- ZrTi2BeN (Cmcm): DFT (r2SCAN) volume 13.7 A^3/atom